Simulation summary

A N-for-O substitution (N_O) in wurtzite zinc monoxide (P6₃mc, No. 186) (charge +2, spin 1/2, about Cs symmetry, nucleus: Zn with 4 O at 1.97 to 1.99 Å, 5.01 Å from the atom with the most spin, mean of 2 alike) was studied in r2SCAN on HSE06 geometries (remark: this charge is never the stable one; the isotropic part lacks core polarization), where its ⁶⁷Zn isotropic hyperfine interaction A_iso equals 1.40 MHz and its b(⁶⁷Zn) (hyperfine convention A∥ = a + 2b) equals 0.25 MHz.